DFT results

r²SCAN run on (001) K2NiF4-type Ca2GeO4 surface (I4/mmm), outermost layer O, subsurface Ca finished: surface energy per unit area = 1.0 J m-2
r²SCAN run on URhGa5 (P4/mmm), (112) surface, ending in 2 Ga over URhGa finished: surface energy per unit area = 1.4 J m-2